Calculated properties

[PBEsol] monoclinic Li₃Ga₂AlS₅O [Cm, #8]: energy of mixing from Li3Ga2AlO6 and Li3Ga2AlS6 in the C2/m structure = 73.88 meV/atom